DFT results

(RPA+rSE)@PBEsol//r2SCAN+rVV10 run on reconstructed clean β-Si3N4(0001) surface after replacement of 2.7 N atoms per nm² with 3 Cl each, reaction N(surface) + 3 HCl(g) → 3 Cl(surface) + NH3(g), in-plane supercell area: 1.50 nm2 (remark: not checked against measurements; a rebuilt layer, which a real surface needn't reach; its edge-sharing tetrahedra may be unusually reactive) finished: avg. reaction energy, zero to current coverage = -5.04 eV
rev-vdW-DF2//r2SCAN+rVV10 run on initially bare Ge(100), with buckled dimers (p(2×2)), after adsorbing 1.6 N per nm², reaction NH3(g) → N(surface) + 3/2 H2(g), 1.28 nm² cell (remark: r2SCAN+rVV10 missed its lab check on metals; a rebuilt layer, which a real surface needn't reach) finished: avg. reaction energy, zero to current coverage = 1.08 eV
r2SCAN+rVV10 run on initially bare a-Al2O3 with 2.7 HF adsorbed per nm², reaction HF(g) → HF(surface, split or whole), in-plane supercell area: 1.11 nm2 (remark: not checked against measurements; a rebuilt layer, which a real surface needn't reach; one patch of a glass that a learned potential made) finished: avg. reaction energy, zero to current coverage = -2.38 eV, average reaction energy from 0.9 per nm² to this coverage = -2.17 eV
(RPA+rSE)@PBEsol//r2SCAN+rVV10 run on initially bare m-HfO2(-111) after substitution of 3.1 O/nm² by 2 Br per O removed, reaction O(surface) + 2 HBr(g) → 2 Br(surface) + H2O(g), in-plane supercell area: 1.31 nm2 (remark: not checked against measurements; rSE may overbind here) finished: avg. reaction energy, zero to current coverage = -1.72 eV
rev-vdW-DF2//r2SCAN+rVV10 run on hydroxylated monoclinic ZrO2(-111), with 4.5 bridging OH per nm², after replacing 3.0 OH per nm² by F, reaction OH(surface) + HF(g) → F(surface) + H2O(g), 1.33 nm² cell (remark: not checked against measurements) finished: avg. reaction energy, zero to current coverage = -0.49 eV, average reaction energy from 1.5 per nm² to this coverage = -0.46 eV
rev-vdW-DF2//r2SCAN+rVV10 run on N/Cu(111) with 18.2 N atoms nm⁻² adsorbed on the originally clean surface, reaction NH3(g) → N(surface) + 3/2 H2(g), in-plane supercell area: 0.66 nm2 (remark: r2SCAN+rVV10 missed its lab check; a rebuilt layer, which a real surface needn't reach) finished: avg. reaction energy, zero to current coverage = 2.01 eV
HSE06//r2SCAN+rVV10 run on SiO2(101) (α-cristobalite, 4.9 single silanols per nm² as prepared) after adsorption of HCl to a coverage of 2.5 per nm², reaction HCl(g) → HCl(surface, split or whole), in-plane supercell area: 1.63 nm2 (remark: not checked against measurements) finished: avg. reaction energy, zero to current coverage = -0.39 eV, average reaction energy from 1.2 per nm² to this coverage = -0.36 eV
rev-vdW-DF2//r2SCAN+rVV10 run on reconstructed clean β-Ga2O3(010) surface after adsorption of 2.9 H/nm², reaction H(g) → H(surface), in-plane supercell area: 1.37 nm2 (remark: not checked against measurements; a rebuilt layer, which a real surface needn't reach) finished: avg. reaction energy, zero to current coverage = -3.06 eV
RPBE//r2SCAN+rVV10 run on initially bare Si(100), with buckled dimers (p(2×2)), after adsorbing 10.2 Cl per nm², reaction 1/2 Cl2(g) → Cl(surface), 1.18 nm² cell (remark: r2SCAN+rVV10 missed its lab check on metals; a rebuilt layer, which a real surface needn't reach) finished: avg. reaction energy, zero to current coverage = -1.88 eV, average reaction energy from 8.5 per nm² to this coverage = -1.33 eV
RPBE//r2SCAN+rVV10 run on clean NiAl(110) surface after uptake of 13.0 Cl atoms/nm², reaction Cl(g) → Cl(surface), in-plane supercell area: 0.92 nm2 (remark: r2SCAN+rVV10 missed its lab check; a rebuilt layer, which a real surface needn't reach) finished: avg. reaction energy, zero to current coverage = -2.78 eV
RPBE//r2SCAN+rVV10 run on initially bare Ru(0001), after adsorbing 1.3 F per nm², reaction 1/2 F2(g) → F(surface), 0.76 nm² cell (remark: r2SCAN+rVV10 missed its lab check) finished: avg. reaction energy, zero to current coverage = -2.74 eV
rev-vdW-DF2//r2SCAN+rVV10 run on F/Mo(110) with 10.7 F atoms nm⁻² adsorbed on the originally clean surface, reaction F(g) → F(surface), in-plane supercell area: 0.84 nm2 (remark: r2SCAN+rVV10 missed its lab check) finished: avg. reaction energy, zero to current coverage = -5.19 eV